Computed values

sulfur on the oxygen site near the a-HfO2/1L-MoS2 interface, d = 1.4 Å from interface 2 into a-HfO2, local coordination 3 × Hf; HSE06+D3(BJ) (remark: one site in one model; one charge is only metastable; the glass itself may hold the carrier; includes a wider rearrangement of the stack; not converged with the cell's size; an unsure charge correction; its depth differs with its charge; this method missed its lab check); trap energy above the valence band of 1L MoS2, +5/+4 transition -0.10 eV; thermodynamic (+5/+4) charge-state transition level below the CB minimum of single-layer MoS2 2.22 eV; (+5/+4) charge transition level above the a-HfO2 VBM 0.80 eV; trap depth below the conduction band of amorphous HfO2, +5/+4 transition 4.75 eV
H interstitial near the amorphous SiO2/monolayer MoS2 interface, interface 1, 0.4 Å deep in monolayer MoS2, binds 1 O when in charge state +1 and 1 S when in charge state -1; TASK (remark: one site in one model; includes a wider rearrangement of the stack; its depth differs with its charge; the same calculation in HSE06 missed its lab check); trap energy above the valence band of 1L MoS2, +1/0 transition 1.31 eV
H interstitial near the amorphous Al2O3/monolayer MoS2 interface, interface 2, 0.4 Å deep in monolayer MoS2, binds 1 O when in charge state +1 and 1 Al when in charge state -1; TASK (remark: one site in one model; not converged with the cell's size; its depth differs with its charge; the same calculation in HSE06 missed its lab check); trap energy above the valence band of 1L MoS2, +1/-1 transition 1.55 eV